Relaxed structures from a DFT study of the reaction O-Ta(NMe2)4* + NH3 → O-Ta(NH2)(NMe2)3* + HNMe2 (co-reactant's ligand exchange; following O-H* + Ta(NMe2)5 → O-Ta(NMe2)4* + HNMe2; the grafted Ta is bonded to one O of the surface) on α-cristobalite SiO2(101) with 4.9 single silanols per nm²

They can include metastable forms and reference structures, such as a clean host or a free molecule. Learned potentials proposed many of the starting structures, and made any amorphous part.

A slab (C8H42N5O64Si32Ta), relaxed in r2SCAN+rVV10 with the first 40 atoms held:
152
Lattice="12.8567 0 0 -2.0524 12.6918 0 0 0 27.5" pbc="T T F"
H 7.08 2.814 6
H 3.353 5.987 6
H -0.375 9.16 6
H 8.755 12.333 6
H 1.73 0.184 6.474
H 10.859 3.357 6.474
H 7.132 6.53 6.474
H 3.405 9.703 6.474
O 5.86 1.102 7.332
O 2.133 4.275 7.332
O 11.262 7.448 7.332
O 7.535 10.621 7.332
Si 6.589 2.542 7.355
Si 2.862 5.715 7.355
Si -0.866 8.888 7.355
Si 8.264 12.061 7.355
Si 2.254 0.294 7.843
O 9.266 0.518 7.774
Si 11.383 3.467 7.843
O 5.539 3.691 7.774
Si 7.656 6.64 7.843
O 1.812 6.864 7.774
Si 3.929 9.813 7.843
O 10.942 10.037 7.774
O 0 2.816 7.898
O 9.129 5.989 7.898
O 5.402 9.162 7.898
O 1.675 12.335 7.898
Si 5.232 0.017 8.345
O 2.383 1.84 8.29
Si 1.505 3.19 8.345
O 11.512 5.013 8.29
Si 10.634 6.363 8.345
O 7.785 8.186 8.29
Si 6.907 9.536 8.345
O 4.058 11.358 8.29
O 7.806 2.577 8.414
O 4.078 5.75 8.414
O 0.351 8.923 8.414
O 9.48 12.096 8.414
Si 9.106 1.722 8.843
Si 10.776 11.237 8.85
O 10.405 2.681 8.863
Si 5.376 4.886 8.852
O 6.677 5.847 8.866
Si 1.653 8.072 8.869
O 2.963 9.013 8.859
O -0.779 12.193 8.864
O 5.301 0.674 9.805
O 1.528 3.821 9.832
O 10.646 6.987 9.834
O 6.888 10.165 9.836
O 8.932 1.136 10.335
O 5.186 4.261 10.332
O 10.53 10.658 10.336
O 1.486 7.587 10.408
O 1.765 11.653 11.118
Si 4.569 0.384 11.212
O -0.019 2.225 11.24
Si 0.849 3.594 11.272
O 9.102 5.392 11.259
Si 9.951 6.772 11.266
O 5.451 8.529 11.309
Si 6.224 9.956 11.289
O 3.529 1.602 11.461
O -0.107 4.856 11.602
O 8.969 8.012 11.591
O 5.218 11.158 11.653
Si 11.06 10.891 11.85
Si 9.372 1.388 11.866
Si 5.591 4.467 11.883
Si 1.885 7.851 11.967
O -0.335 10.279 12.034
O 10.828 0.776 12.188
O 9.488 2.964 12.21
O 7.079 3.917 12.202
O 5.655 6.044 12.208
O -1.702 12.467 12.191
O 3.344 7.219 12.292
O 5.713 0.459 12.358
Si 12.385 1.145 12.365
O 1.98 3.513 12.426
Si 8.627 4.316 12.381
O 11.09 6.751 12.416
Si 4.922 7.462 12.412
O 1.985 9.389 12.418
O 7.411 9.985 12.396
Si 1.168 10.822 12.417
Si 3.302 2.606 12.707
Si 8.743 9.141 12.726
O 8.298 0.645 12.805
O 4.546 3.657 12.817
Si -0.395 5.957 12.751
O 10.008 10.133 12.841
Si 4.98 12.315 12.769
O 0.812 7.02 12.868
O 1.285 11.724 13.701
H 3.166 0.729 13.93
O -0.2 1.774 13.851
O 8.889 4.951 13.867
O 5.339 8.007 13.904
O 3.053 1.725 14.045
H 6.299 7.977 14.049
H 0.722 1.703 14.142
H 9.818 4.954 14.138
O -0.717 5.198 14.164
O 8.388 8.408 14.156
O 4.807 11.693 14.237
H -0.328 4.323 14.279
H 8.84 7.575 14.328
H 7.165 1.853 14.521
H 7.326 11.267 14.605
H 5.525 2.495 14.722
H 8.369 12.677 14.655
H 3.341 9.387 14.817
H 2.427 11.496 14.961
C 6.448 2.238 15.244
H 1.649 9.389 15.31
H 5.414 9.422 15.3
C 7.773 12.001 15.274
C 2.662 9.654 15.625
H 6.867 3.155 15.676
H 9.875 1.839 15.754
N 2.745 11.105 15.883
N 8.804 0.05 16.005
H 8.468 11.49 15.957
N 5.679 9.91 16.158
H 6.695 9.912 16.181
Ta 4.858 12.13 16.154
N 6.183 1.26 16.303
H 0.702 11.147 16.409
C 9.378 1.27 16.55
H 2.907 9.075 16.517
C 1.658 11.515 16.792
H 1.612 12.601 16.828
H 4.406 2.204 16.903
H 5.373 9.332 16.932
H 8.607 1.901 16.99
H 10.134 1.053 17.316
C 5.353 1.856 17.333
H 5.856 2.731 17.768
H 1.818 11.13 17.798
H 5.145 1.138 18.124
N 4.665 11.754 18.136
H 3.623 9.927 18.16
H 7.742 0.846 18.613
C 4.173 10.587 18.827
C 5.372 12.608 19.08
H 4.997 10.011 19.281
H 6.265 12.109 19.483
H 3.497 10.863 19.649
H 6.777 0.171 19.931

A slab (C8H42N5O64Si32Ta), relaxed in r2SCAN+rVV10 with the first 40 atoms held:
152
Lattice="12.8567 0 0 -2.0524 12.6918 0 0 0 27.5" pbc="T T F"
H 7.08 2.814 6
H 3.353 5.987 6
H -0.375 9.16 6
H 8.755 12.333 6
H 1.73 0.184 6.474
H 10.859 3.357 6.474
H 7.132 6.53 6.474
H 3.405 9.703 6.474
O 5.86 1.102 7.332
O 2.133 4.275 7.332
O 11.262 7.448 7.332
O 7.535 10.621 7.332
Si 6.589 2.542 7.355
Si 2.862 5.715 7.355
Si -0.866 8.888 7.355
Si 8.264 12.061 7.355
Si 2.254 0.294 7.843
O 9.266 0.518 7.774
Si 11.383 3.467 7.843
O 5.539 3.691 7.774
Si 7.656 6.64 7.843
O 1.812 6.864 7.774
Si 3.929 9.813 7.843
O 10.942 10.037 7.774
O 0 2.816 7.898
O 9.129 5.989 7.898
O 5.402 9.162 7.898
O 1.675 12.335 7.898
Si 5.232 0.017 8.345
O 2.383 1.84 8.29
Si 1.505 3.19 8.345
O 11.512 5.013 8.29
Si 10.634 6.363 8.345
O 7.785 8.186 8.29
Si 6.907 9.536 8.345
O 4.058 11.358 8.29
O 7.806 2.577 8.414
O 4.078 5.75 8.414
O 0.351 8.923 8.414
O 9.48 12.096 8.414
Si 9.106 1.722 8.845
O 10.407 2.679 8.864
Si 5.373 4.884 8.856
O 6.677 5.843 8.868
Si 1.652 8.073 8.871
O 2.963 9.012 8.859
Si 10.779 11.239 8.853
O -0.777 12.195 8.863
O 5.311 0.659 9.814
O 1.508 3.861 9.807
O 10.677 6.993 9.825
O 6.88 10.153 9.843
O 8.927 1.15 10.344
O 5.171 4.255 10.339
O 1.467 7.606 10.414
O 10.553 10.68 10.351
Si 4.597 0.372 11.228
O 0.024 2.22 11.229
Si 0.826 3.628 11.239
O 9.097 5.402 11.208
Si 9.949 6.783 11.238
O 1.797 11.638 11.162
O 5.462 8.512 11.336
Si 6.238 9.937 11.309
O 3.54 1.584 11.461
O 8.972 8.031 11.521
O -0.167 4.853 11.58
O 5.244 11.15 11.689
Si 9.372 1.409 11.874
Si 5.584 4.45 11.892
Si 11.063 10.906 11.875
Si 1.872 7.837 11.977
O -0.324 10.317 12.079
O 10.834 0.81 12.186
O 9.49 2.988 12.216
O 7.085 3.921 12.191
O 5.626 6.018 12.235
O -1.713 12.48 12.242
O 2.012 3.625 12.339
Si 8.63 4.345 12.348
O 3.33 7.194 12.26
O 5.737 0.451 12.383
Si 12.389 1.173 12.374
O 11.065 6.761 12.41
Si 4.905 7.448 12.433
O 7.43 9.966 12.408
O 1.973 9.365 12.475
Si 1.19 10.813 12.461
Si 3.256 2.637 12.649
Si -0.428 5.951 12.743
Si 8.762 9.108 12.713
O 8.307 0.668 12.825
O 4.573 3.586 12.842
O 10.017 10.116 12.841
Si 5.016 12.305 12.807
O 0.795 6.993 12.863
O 1.34 11.719 13.75
H 2.899 0.778 13.84
O -0.199 1.863 13.833
O 8.895 5.033 13.813
O 2.785 1.764 13.949
O 5.249 7.979 13.931
H 0.738 1.836 14.094
H 9.822 5.022 14.094
O -0.754 5.173 14.144
H 8.775 7.383 14.143
H 6.189 8.074 14.134
O 8.462 8.295 14.1
H -0.438 4.265 14.218
O 4.845 11.701 14.284
H 5.443 1.566 14.597
H 4.516 0.248 14.684
H 7.42 2.89 14.694
H 6.486 10.203 14.814
H 9.625 1.715 14.981
H 2.559 11.088 15.009
N 5.095 0.879 15.261
H 4.045 9.284 15.259
H 2.369 8.834 15.603
C 7.378 2.642 15.762
C 6.892 10.158 15.819
H 7.953 10.439 15.783
H 9.677 0.24 15.949
C 9.294 1.256 15.919
H 4.449 1.381 15.861
C 3.218 9.437 15.945
N 7.832 1.28 16.006
N 2.851 10.868 15.978
H 6.363 2.812 16.117
H 6.851 9.125 16.184
H 0.76 10.67 16.155
Ta 4.719 12.302 16.183
H 8.029 3.356 16.278
H 9.736 1.83 16.744
N 6.157 11.041 16.713
C 1.598 11.055 16.738
H 3.507 9.102 16.943
H 1.427 12.114 16.935
H 1.65 10.527 17.687
C 6.73 10.932 18.048
H 7.806 11.145 18.009
H 6.637 1.998 18.148
N 4.128 12.635 18.09
H 6.617 9.913 18.44
H 3.687 10.627 18.552
H 6.265 11.636 18.733
C 6.232 1.217 18.785
C 3.648 11.617 19.005
H 5.233 1.525 19.128
H 2.621 11.811 19.341
H 6.867 1.146 19.68
H 4.278 11.593 19.906

A slab (C8H42N5O64Si32Ta), relaxed in r2SCAN+rVV10 with the first 40 atoms held:
152
Lattice="12.8567 0 0 -2.0524 12.6918 0 0 0 27.5" pbc="T T F"
H 7.08 2.814 6
H 3.353 5.987 6
H -0.375 9.16 6
H 8.755 12.333 6
H 1.73 0.184 6.474
H 10.859 3.357 6.474
H 7.132 6.53 6.474
H 3.405 9.703 6.474
O 5.86 1.102 7.332
O 2.133 4.275 7.332
O 11.262 7.448 7.332
O 7.535 10.621 7.332
Si 6.589 2.542 7.355
Si 2.862 5.715 7.355
Si -0.866 8.888 7.355
Si 8.264 12.061 7.355
Si 2.254 0.294 7.843
O 9.266 0.518 7.774
Si 11.383 3.467 7.843
O 5.539 3.691 7.774
Si 7.656 6.64 7.843
O 1.812 6.864 7.774
Si 3.929 9.813 7.843
O 10.942 10.037 7.774
O 0 2.816 7.898
O 9.129 5.989 7.898
O 5.402 9.162 7.898
O 1.675 12.335 7.898
Si 5.232 0.017 8.345
O 2.383 1.84 8.29
Si 1.505 3.19 8.345
O 11.512 5.013 8.29
Si 10.634 6.363 8.345
O 7.785 8.186 8.29
Si 6.907 9.536 8.345
O 4.058 11.358 8.29
O 7.806 2.577 8.414
O 4.078 5.75 8.414
O 0.351 8.923 8.414
O 9.48 12.096 8.414
Si 9.107 1.722 8.842
Si 10.777 11.237 8.85
O 10.405 2.681 8.863
Si 5.376 4.886 8.852
O 6.677 5.847 8.867
Si 1.653 8.073 8.869
O 2.963 9.013 8.859
O -0.779 12.193 8.864
O 5.301 0.674 9.805
O 1.529 3.822 9.832
O 10.647 6.988 9.834
O 6.888 10.165 9.836
O 8.931 1.137 10.336
O 5.185 4.264 10.333
O 10.53 10.658 10.336
O 1.486 7.587 10.408
O 1.766 11.653 11.118
Si 4.57 0.384 11.212
O -0.018 2.224 11.239
Si 0.85 3.594 11.272
O 9.104 5.391 11.255
Si 9.952 6.771 11.265
O 5.454 8.528 11.31
Si 6.225 9.955 11.289
O 3.53 1.602 11.461
O -0.107 4.854 11.603
O 8.969 8.01 11.593
O 5.218 11.156 11.655
Si 11.061 10.891 11.85
Si 9.372 1.389 11.866
Si 5.591 4.468 11.884
Si 1.885 7.852 11.967
O -0.334 10.279 12.032
O 10.828 0.777 12.188
O 9.487 2.964 12.214
O 7.079 3.918 12.203
O 5.655 6.044 12.215
O -1.702 12.466 12.193
O 3.344 7.219 12.291
O 5.714 0.459 12.358
Si 12.386 1.145 12.364
O 1.98 3.513 12.426
Si 8.628 4.318 12.378
O 11.089 6.75 12.415
Si 4.922 7.463 12.413
O 1.985 9.389 12.42
O 7.412 9.986 12.396
Si 1.168 10.822 12.418
Si 3.303 2.606 12.708
Si 8.744 9.141 12.726
O 8.299 0.644 12.806
O 4.548 3.656 12.819
Si -0.394 5.958 12.751
O 10.01 10.132 12.842
Si 4.981 12.315 12.769
O 0.812 7.021 12.868
O 1.284 11.724 13.702
O -0.199 1.777 13.849
H 3.165 0.729 13.93
O 8.89 4.96 13.861
O 5.338 8.01 13.905
O 3.053 1.724 14.046
H 6.298 7.985 14.048
H 0.722 1.704 14.141
H 9.82 4.967 14.13
O -0.713 5.2 14.166
O 8.387 8.41 14.157
O 4.807 11.693 14.238
H -0.331 4.322 14.276
H 8.835 7.574 14.327
H 7.149 1.851 14.513
H 7.333 11.268 14.6
H 5.517 2.501 14.746
H 8.377 12.676 14.655
H 3.327 9.396 14.812
H 2.431 11.506 14.965
C 6.448 2.238 15.251
H 1.641 9.402 15.323
H 5.392 9.409 15.312
C 7.781 11.998 15.272
C 2.658 9.663 15.628
H 9.864 1.843 15.736
H 6.88 3.152 15.676
N 2.747 11.114 15.887
N 8.812 0.046 16.006
H 8.475 11.484 15.954
H 6.701 9.907 16.142
N 5.685 9.908 16.154
Ta 4.867 12.129 16.154
N 6.195 1.26 16.312
H 0.705 11.174 16.411
C 9.386 1.27 16.541
H 2.913 9.082 16.516
C 1.664 11.531 16.797
H 1.631 12.617 16.84
H 4.436 2.219 16.94
H 5.405 9.34 16.946
H 8.618 1.893 16.997
H 10.158 1.058 17.293
C 5.384 1.858 17.355
H 5.902 2.725 17.789
H 1.819 11.138 17.801
H 5.179 1.137 18.144
N 4.679 11.748 18.137
H 3.624 9.929 18.158
H 7.78 0.826 18.613
C 4.181 10.582 18.826
C 5.4 12.59 19.079
H 5.001 9.999 19.275
H 6.289 12.08 19.477
H 3.51 10.86 19.651
H 6.812 0.16 19.933

A slab (C8H39N4O64Si32Ta), relaxed in r2SCAN+rVV10 with the first 40 atoms held:
148
Lattice="12.8567 0 0 -2.0524 12.6918 0 0 0 27.5" pbc="T T F"
H 7.08 2.814 6
H 3.353 5.987 6
H -0.375 9.16 6
H 8.755 12.333 6
H 1.73 0.184 6.474
H 10.859 3.357 6.474
H 7.132 6.53 6.474
H 3.405 9.703 6.474
O 5.86 1.102 7.332
O 2.133 4.275 7.332
O 11.262 7.448 7.332
O 7.535 10.621 7.332
Si 6.589 2.542 7.355
Si 2.862 5.715 7.355
Si -0.866 8.888 7.355
Si 8.264 12.061 7.355
Si 2.254 0.294 7.843
O 9.266 0.518 7.774
Si 11.383 3.467 7.843
O 5.539 3.691 7.774
Si 7.656 6.64 7.843
O 1.812 6.864 7.774
Si 3.929 9.813 7.843
O 10.942 10.037 7.774
O 0 2.816 7.898
O 9.129 5.989 7.898
O 5.402 9.162 7.898
O 1.675 12.335 7.898
Si 5.232 0.017 8.345
O 2.383 1.84 8.29
Si 1.505 3.19 8.345
O 11.512 5.013 8.29
Si 10.634 6.363 8.345
O 7.785 8.186 8.29
Si 6.907 9.536 8.345
O 4.058 11.358 8.29
O 7.806 2.577 8.414
O 4.078 5.75 8.414
O 0.351 8.923 8.414
O 9.48 12.096 8.414
Si 9.106 1.72 8.85
O 10.407 2.678 8.863
Si 5.377 4.888 8.851
O 6.678 5.847 8.865
Si 1.651 8.069 8.861
O 2.957 9.016 8.863
Si 10.778 11.239 8.852
O -0.775 12.192 8.865
O 5.288 0.657 9.819
O 1.523 3.836 9.821
O 10.675 6.999 9.823
O 6.886 10.156 9.839
O 5.185 4.276 10.335
O 10.555 10.678 10.35
O 8.929 1.153 10.35
O 1.454 7.555 10.384
O 0.043 2.178 11.227
O 9.127 5.383 11.209
Si 9.961 6.773 11.242
O 1.781 11.659 11.198
Si 4.605 0.392 11.251
Si 0.841 3.588 11.255
O 5.441 8.55 11.343
Si 6.241 9.962 11.308
O 3.55 1.593 11.528
O 8.973 8.009 11.539
O -0.163 4.807 11.589
O 5.264 11.191 11.663
Si 9.378 1.399 11.885
Si 5.623 4.499 11.876
Si 1.895 7.75 11.935
Si 11.052 10.885 11.877
O -0.327 10.284 12.068
O 10.842 0.784 12.174
O 9.512 2.977 12.226
O 7.103 3.919 12.172
O 5.715 6.069 12.21
O 3.356 7.118 12.186
O -1.698 12.451 12.267
O 5.729 0.443 12.407
Si 12.394 1.145 12.378
O 1.999 3.578 12.384
Si 8.649 4.333 12.353
O 11.095 6.754 12.397
Si 4.914 7.456 12.42
O 2.005 9.299 12.392
O 7.437 9.965 12.403
Si 1.202 10.705 12.384
Si 3.31 2.681 12.7
Si -0.42 5.917 12.742
Si 8.753 9.09 12.726
O 8.31 0.675 12.842
O 4.573 3.693 12.818
O 0.824 6.941 12.849
O 10.022 10.088 12.843
Si 5.02 12.308 12.828
O -0.207 1.842 13.835
O 8.896 5.027 13.816
O 1.312 11.555 13.759
O 5.144 7.985 13.936
H 3.133 0.911 14.033
H 0.713 1.813 14.138
O 2.97 1.87 14.078
H 9.815 5.006 14.122
O -0.761 5.164 14.15
O 8.451 8.292 14.116
H 8.734 7.371 14.162
H 6.061 8.097 14.218
H -0.428 4.265 14.256
O 4.831 11.65 14.263
H 2.002 11.43 14.484
H 5.939 2.761 14.644
H 8.417 2.522 14.946
H 6.372 10.12 14.883
H 3.708 9.498 15.15
H 1.955 9.35 15.292
C 5.84 2.31 15.636
H 7.921 10.574 15.605
H 4.873 1.801 15.671
C 2.857 9.731 15.79
C 6.898 10.242 15.823
N 6.925 1.386 15.893
C 8.228 2.022 15.902
N 2.754 11.177 16.019
H 9.015 1.285 16.063
Ta 4.559 12.177 16.193
H 6.975 9.271 16.329
H 0.664 11.219 16.266
H 5.821 3.119 16.379
H 8.287 2.782 16.694
H 2.961 9.178 16.734
N 6.218 11.212 16.672
C 1.573 11.489 16.817
H 1.53 12.556 17.04
H 8.003 11.669 17.681
H 1.56 10.939 17.765
C 6.969 11.379 17.908
N 4.153 12.552 18.143
H 6.517 1.931 18.251
H 7.014 10.438 18.472
H 3.802 10.503 18.501
H 6.527 12.147 18.537
C 6.278 1.092 18.899
C 3.863 11.449 19.043
H 5.327 1.302 19.409
H 2.918 11.6 19.58
H 7.049 1.032 19.684
H 4.652 11.348 19.802

A slab (C6H35N4O64Si32Ta), relaxed in r2SCAN+rVV10 with the first 40 atoms held:
142
Lattice="12.8567 0 0 -2.0524 12.6918 0 0 0 27.5" pbc="T T F"
H 7.08 2.814 6
H 3.353 5.987 6
H -0.375 9.16 6
H 8.755 12.333 6
H 1.73 0.184 6.474
H 10.859 3.357 6.474
H 7.132 6.53 6.474
H 3.405 9.703 6.474
O 5.86 1.102 7.332
O 2.133 4.275 7.332
O 11.262 7.448 7.332
O 7.535 10.621 7.332
Si 6.589 2.542 7.355
Si 2.862 5.715 7.355
Si -0.866 8.888 7.355
Si 8.264 12.061 7.355
Si 2.254 0.294 7.843
O 9.266 0.518 7.774
Si 11.383 3.467 7.843
O 5.539 3.691 7.774
Si 7.656 6.64 7.843
O 1.812 6.864 7.774
Si 3.929 9.813 7.843
O 10.942 10.037 7.774
O 0 2.816 7.898
O 9.129 5.989 7.898
O 5.402 9.162 7.898
O 1.675 12.335 7.898
Si 5.232 0.017 8.345
O 2.383 1.84 8.29
Si 1.505 3.19 8.345
O 11.512 5.013 8.29
Si 10.634 6.363 8.345
O 7.785 8.186 8.29
Si 6.907 9.536 8.345
O 4.058 11.358 8.29
O 7.806 2.577 8.414
O 4.078 5.75 8.414
O 0.351 8.923 8.414
O 9.48 12.096 8.414
Si 9.108 1.722 8.847
O 10.408 2.679 8.862
Si 5.377 4.89 8.856
O 6.679 5.847 8.864
Si 1.649 8.067 8.857
O 2.956 9.016 8.864
Si 10.777 11.238 8.852
O -0.775 12.191 8.865
O 5.275 0.638 9.829
O 1.535 3.828 9.826
O 10.661 7.008 9.822
O 6.908 10.156 9.835
O 8.939 1.149 10.344
O 10.548 10.673 10.347
O 5.189 4.311 10.354
O 1.436 7.526 10.366
O 0.078 2.156 11.234
O 9.155 5.372 11.219
O 1.75 11.663 11.236
Si 4.599 0.381 11.267
Si 0.868 3.571 11.266
Si 9.973 6.77 11.255
O 5.465 8.535 11.322
Si 6.253 9.953 11.294
O 3.572 1.598 11.556
O -0.15 4.778 11.602
O 8.973 7.988 11.589
O 5.262 11.183 11.617
Si 9.404 1.395 11.873
Si 5.645 4.516 11.896
Si 1.902 7.714 11.907
Si 11.056 10.866 11.873
O -0.332 10.236 12.047
O 3.369 7.082 12.12
O 10.864 0.77 12.158
O 9.534 2.968 12.224
O 7.125 3.924 12.157
O 5.739 6.082 12.271
O -1.673 12.429 12.267
O 5.737 0.416 12.413
Si 12.418 1.122 12.378
O 2.024 3.569 12.4
Si 8.671 4.323 12.362
O 11.125 6.751 12.39
Si 4.908 7.461 12.405
O 2.021 9.264 12.351
O 7.432 9.968 12.404
Si 1.191 10.659 12.391
Si 3.346 2.69 12.728
Si -0.404 5.898 12.745
O 8.329 0.662 12.817
O 4.606 3.703 12.838
O 0.853 6.908 12.846
Si 8.746 9.096 12.751
O 10.018 10.091 12.846
Si 5.043 12.296 12.784
O -0.197 1.812 13.84
O 8.908 5.005 13.828
O 1.34 11.409 13.815
O 5.031 8.072 13.908
H 3.268 0.961 14.14
O 3.029 1.901 14.122
H 9.823 4.986 14.143
H 0.713 1.768 14.164
O -0.752 5.161 14.159
H 8.686 7.429 14.246
H 5.908 8.34 14.206
O 8.431 8.356 14.167
O 4.935 11.619 14.219
H -0.416 4.265 14.276
H 1.976 10.991 14.484
H 3.384 9.499 14.751
H 7.19 12.228 14.894
H 6.495 2.283 15.168
H 8.131 10.773 15.249
N 3.074 10.146 15.475
H 7.914 1.323 15.607
C 7.548 11.587 15.697
C 6.963 1.709 15.979
H 2.472 9.64 16.111
Ta 4.526 11.436 16.135
H 4.308 1.735 16.255
H 8.23 12.17 16.33
N 6.095 0.626 16.414
N 6.45 11.055 16.498
H 7.175 2.398 16.806
C 4.842 1.102 16.971
H 7.561 9.357 17.068
H 4.201 0.26 17.239
C 6.989 10.175 17.524
H 3.337 8.836 17.674
H 5.023 1.696 17.878
N 3.961 10.826 17.985
H 6.193 9.747 18.128
H 7.676 10.723 18.184
C 3.425 9.572 18.472
H 4.654 12.647 18.803
H 2.439 9.71 18.94
C 4.266 11.682 19.126
H 4.08 9.139 19.242
H 3.368 11.853 19.737
H 5.018 11.214 19.776

A slab (C6H35N4O64Si32Ta), relaxed in r2SCAN+rVV10 with the first 40 atoms held:
142
Lattice="12.8567 0 0 -2.0524 12.6918 0 0 0 27.5" pbc="T T F"
H 7.08 2.814 6
H 3.353 5.987 6
H -0.375 9.16 6
H 8.755 12.333 6
H 1.73 0.184 6.474
H 10.859 3.357 6.474
H 7.132 6.53 6.474
H 3.405 9.703 6.474
O 5.86 1.102 7.332
O 2.133 4.275 7.332
O 11.262 7.448 7.332
O 7.535 10.621 7.332
Si 6.589 2.542 7.355
Si 2.862 5.715 7.355
Si -0.866 8.888 7.355
Si 8.264 12.061 7.355
Si 2.254 0.294 7.843
O 9.266 0.518 7.774
Si 11.383 3.467 7.843
O 5.539 3.691 7.774
Si 7.656 6.64 7.843
O 1.812 6.864 7.774
Si 3.929 9.813 7.843
O 10.942 10.037 7.774
O 0 2.816 7.898
O 9.129 5.989 7.898
O 5.402 9.162 7.898
O 1.675 12.335 7.898
Si 5.232 0.017 8.345
O 2.383 1.84 8.29
Si 1.505 3.19 8.345
O 11.512 5.013 8.29
Si 10.634 6.363 8.345
O 7.785 8.186 8.29
Si 6.907 9.536 8.345
O 4.058 11.358 8.29
O 7.806 2.577 8.414
O 4.078 5.75 8.414
O 0.351 8.923 8.414
O 9.48 12.096 8.414
Si 9.108 1.722 8.845
O 10.408 2.68 8.863
Si 5.377 4.89 8.855
O 6.679 5.847 8.864
Si 1.65 8.067 8.857
O 2.956 9.016 8.864
Si 10.776 11.238 8.85
O -0.775 12.189 8.865
O 5.283 0.642 9.826
O 1.542 3.827 9.827
O 10.665 7.002 9.825
O 6.891 10.164 9.837
O 8.939 1.144 10.339
O 10.532 10.67 10.341
O 5.189 4.305 10.352
O 1.448 7.519 10.366
O 0.104 2.138 11.228
O 9.178 5.344 11.218
O 1.771 11.648 11.22
Si 4.613 0.369 11.264
Si 0.884 3.557 11.269
Si 9.986 6.747 11.258
O 5.494 8.5 11.308
Si 6.258 9.932 11.304
O 3.575 1.577 11.56
O -0.138 4.759 11.614
O 8.979 7.957 11.602
O 5.247 11.125 11.695
Si 9.419 1.37 11.865
Si 5.655 4.493 11.892
Si 1.914 7.71 11.907
Si 11.064 10.848 11.859
O -0.324 10.212 11.995
O 10.886 0.752 12.13
O 7.136 3.902 12.142
O 3.383 7.083 12.131
O 9.543 2.94 12.235
O 5.747 6.056 12.281
O 2.027 9.26 12.347
O -1.656 12.408 12.265
O 5.755 0.411 12.403
Si 12.436 1.103 12.367
O 2.039 3.554 12.403
Si 8.681 4.298 12.358
O 11.139 6.733 12.394
Si 4.928 7.442 12.402
O 7.452 9.95 12.399
Si 1.188 10.652 12.37
Si 3.357 2.667 12.733
O 8.36 0.618 12.806
O 4.621 3.675 12.837
Si -0.387 5.885 12.75
O 0.867 6.898 12.844
Si 8.763 9.079 12.751
O 10.04 10.066 12.842
Si 5.047 12.286 12.82
O -0.188 1.792 13.831
O 8.909 4.984 13.825
O 1.303 11.403 13.794
O 5.087 8.066 13.898
H 3.273 0.937 14.141
O 3.046 1.881 14.128
H 9.823 4.965 14.142
H 0.722 1.746 14.158
O -0.73 5.154 14.169
H 5.986 8.28 14.175
O 8.441 8.349 14.175
H -0.396 4.257 14.284
H 8.706 7.426 14.258
O 4.905 11.706 14.295
H 1.94 10.95 14.467
H 3.48 9.669 14.585
H 6.176 2.191 14.669
H 7.686 1.346 15.051
N 3.053 10.179 15.355
C 6.795 1.796 15.484
H 2.597 9.503 15.955
H 7.114 2.645 16.101
H 7.272 9.554 16.238
Ta 4.337 11.585 16.187
N 6.058 0.844 16.314
H 4.327 2.053 16.362
H 8.003 11.94 16.425
H 5.611 9.144 16.708
N 6.101 11.182 16.915
C 5.01 1.538 17.048
C 6.472 9.777 16.954
H 1.345 10.966 16.985
H 8.923 0.426 17.118
C 7.206 12.081 17.166
H 4.437 0.839 17.653
H 5.45 2.296 17.709
N 3.251 11.234 17.854
H 6.813 9.489 17.957
C 1.835 10.941 17.959
H 7.636 11.905 18.161
H 1.662 9.954 18.413
H 1.33 11.675 18.603
H 4.89 11.537 19.14
C 3.813 11.391 19.187
H 3.371 12.257 19.701
H 3.604 10.507 19.806
